DFT results

Pt2SSe2Te in P21 was studied in r2SCAN meta-GGA, where its computed band gap equals 1.3 eV.
The Vac<sub>P</sub><sup>0</sup> defect (site 1 of 4) in P in Amm2, #38 (24-atom cell, chemical potentials of the pure elements) was studied in DFT-LDA (remark: doubtful: it includes the strain energy of another functional's geometry), where its formation energy equals 0.8 eV.
AlGa<sub>3</sub>Se<sub>6</sub> in Cm, #8 was studied in DFT (PBEsol), where its volume equals 28 Å³/atom.
Within r2SCAN+D3(BJ)-ATM, Ti3Mo2Pt in P4/mmm is found to have a density of states within about 0.4 eV of the Fermi level of 0.935 states/eV per atom.
Au substituting for Ag in AgVF6 in R-3 (1 in 4) was studied in GW (G0W0 from PBE), where its computed widest gap near the Fermi level equals 2.010 eV and its computed gap between filled and empty levels equals 2.010 eV.
PtGaSi(100) in P4/nmm, #129 (10.3 Å thick film) was studied in r2SCAN+rVV10 (remark: doubtful: it includes the strain energy of another functional's geometry), where its surface energy equals 1.4 J/m2.
Within r2SCAN meta-GGA, InAsS<sub>3</sub> in Immm, #71 is found to have an electron effective mass of 0.73 m_e.
Within r2SCAN meta-GGA, the Co<sub>Al</sub> defect in calcium titanate-type MgAl<sub>2</sub>O<sub>4</sub> (substituted fraction x = 1/20) is found to have a net spin moment of the cell of 4 μB and a largest spin moment on one atom of 2.974 μB.